Computed values

r2SCAN run on S2 W1, nanosheet, bilayer, one layer rotated by 180°, S directly above S finished: EA = 3.97 eV
PBEsol run on orthorhombic Al1 Cu1 Mo1 Ni1 (space group Pmmm) finished: computed band gap = 0.00 eV
r2SCAN run on orthorhombic Mo4 Ta1 W1 (space group Cmme), 2/2 superlattice finished: atomic volume = 16.0 Å³/atom
WC run on cubic Se3 Sr4 Te1 (space group Pm3̄m) finished: computed band gap = 2.00 eV